First-principles data

When CdCaC2O6 in P21/c is calculated with PBE (remark: doubtful: the cell and its end members may not have kept one structure), the enthalpy of mixing ΔH_mix from the Pnma end members CaCO3 and CdCO3 is -4.359 meV per atom.